DFT results

Formula & Space group & System & Functional & Remark & Log10 of the diffusivity in m²/s (100 °C) & Log10 of the diffusivity in m²/s (400 °C) & Log10 of the diffusivity in m²/s (800 °C) & Activation energy of diffusion (Arrhenius slope at 400 °C) [eV] & Log10 of the diffusion prefactor D0 in m²/s (400 °C) \\
\hline
CuAl2 & I4/mcm & S migration by the interstitial mechanism, in the fastest direction, along [001] & RPBE + harmonic transition-state theory on rescaled r2SCAN geometries and vibrations & not checked against measurements; most of the impurity would be trapped at vacancies, so a measured diffusivity would be lower & -19.2 & -13.3 & -10.5 & 0.99 & -5.9 \\
TiSi2 & Fddd & H migration by the interstitial mechanism, no tunneling, with a the shortest axis and c the longest, in the fastest direction, along [010] & r2SCAN+rVV10 + harmonic transition-state theory on rescaled r2SCAN geometries and vibrations & not checked against measurements & -11.9 & -9.4 & -8.2 & 0.40 & -6.5 \\